First-principles data

With transition-state theory on ωB97M(2)//ωB97M-V, we obtain for the gas-phase reaction La(OMe)3 + NH3 → La(NH2)(OMe)2 + MeOH (remark: not checked against measurements; the saddle lies below the separated products; the reactants first form a complex; the barrier from the reactants' complex may be much higher) a common logarithm of the pseudo-unimolecular rate constant in s⁻¹ at 200 °C with the co-reactant at 100 Pa of -1.9, a common logarithm of the pseudo-unimolecular rate constant in s⁻¹ at 300 °C with the co-reactant at 100 Pa of -0.2 and a common logarithm of the pseudo-unimolecular rate constant in s⁻¹ at 400 °C with the co-reactant at 100 Pa of 1.0.